First-principles data

## SrBaNI (space group #186)
DFT (PBEsol) results
shear modulus (Hill average): 22.05 GPa
Young's modulus (Hill average): 56.52 GPa
elastic constant C11: 70.76 GPa
elastic constant C12: 30.81 GPa
elastic constant C13: 25.44 GPa

## CsYIn₂I₄Br₂ (space group #1)
DFT-LDA results
mean electron mass: 1.29 electron masses

## Mo₃Co₃Al₂ (space group #155)
EAM (force field) results
shear modulus (Hill average): 50.19 GPa
Young's modulus (Hill average): 134.4 GPa
elastic constant C11: 218.4 GPa
elastic constant C12: 110.7 GPa
elastic constant C13: 106.5 GPa
elastic constant C33: 178.0 GPa

## TaVN₂ (space group #51)
MACE-MPA-0 (machine-learned potential) results
lowest optical phonon at the zone centre (negative if imaginary): 53.80 cm⁻¹

## InAlGa₂As₂Sb₂ (space group #6)
r2SCAN0 results
remark: doubtful: it includes the strain energy of another functional's geometry
energy of mixing from InGa3As2Sb2 and InAl3As2Sb2 in the Pm structure: 1.571 meV/atom

## β-Al2TiO5 (space group Cmcm), +1.5% biaxial strain in the (100) plane
r2SCAN meta-GGA results
energy relative to the unstrained cell: 3.879 meV/atom
mean in-plane stress, positive in tension: 3.933 GPa

## LaPdGeN (space group #129)
r2SCAN+D3(BJ)-ATM results
energy of formation: -1.06 eV per atom

## K₄SiGeP₄ (space group #23)
DFT (PBEsol) results
hole mass (harmonic mean over directions): 0.964 m_e
shear modulus (Hill average): 12.67 GPa
Young's modulus (Hill average): 32.67 GPa
Poisson's ratio (Hill average): 0.289
longitudinal speed of sound in a polycrystal: 4.282 km/s

## Hf₄CN₃ (space group #123)
DFT-LDA results
density of states within about 0.2 eV of the Fermi level: 0.259 states/eV per atom

## Nb3In (space group Pm-3n), +1% biaxial strain in the (110) plane
r2SCAN+SOC results
density of states within about 0.2 eV of the Fermi level: 1.380 states/eV per atom
energy relative to the unstrained cell: -0.289 meV/atom
mean in-plane stress, positive in tension: 0.142 GPa

## delafossite PdCoO₂ (space group #166), +0.8% biaxial strain in the (10-10) plane
DFT (PBEsol) results
lowest optical phonon at the zone centre (negative if imaginary): 159.2 cm⁻¹

## ZrHf₂S₃Se₃ (space group #156)
r2SCAN+D3(BJ) results
lowest optical phonon at the zone centre (negative if imaginary): 18.82 cm⁻¹